Calculated properties

- Cu₂CdGeSeS₃ (space group Cm, #8), Cm order with 50% unlike pairs: BLYP (remark: doubtful: it includes the strain energy of another functional's geometry) relative energy vs. the Cm ordering with 67% heteroatomic pairs 19.58 meV per atom
- LiCd₂GaSe₃S (space group Cm, #8), Cm order with 50% unlike pairs: r²SCAN relative energy vs. the Cm ordering with 67% heteroatomic pairs 26.34 meV per atom
- CuHg₂GaSe₃S (space group P1, #1): GGA-PBEsol relative energy vs. the Cm ordering with 67% heteroatomic pairs -13.09 meV per atom
- Li₂HgSiS₃Se (space group Cm, #8), Cm order with 50% unlike pairs: PET-OMat-S (machine-learned potential) relative energy vs. the Cm ordering with 67% heteroatomic pairs 10.56 meV per atom
- CuAg₂NbS₃Te (space group Cm, #8), Cm order with 50% unlike pairs: r²SCAN relative energy vs. the Cm ordering with 67% heteroatomic pairs 12.70 meV per atom
- ordered Cd₀.₄Zn₀.₆Se₀.₂S₀.₂Te₀.₆ (space group Cm, #8): r²SCAN relative energy vs. the Cm ordering with 67% heteroatomic pairs -9.624 meV per atom
- Cu₂ZnSiSSe₃ (space group Cm, #8), Cm order with 50% unlike pairs: GGA-PBEsol relative energy vs. the Cm ordering with 67% heteroatomic pairs 2.225 meV per atom
- Cu₂HgSiSeTe₃ (space group P1, #1): GGA-PBEsol relative energy vs. the Cm ordering with 67% heteroatomic pairs 18.64 meV per atom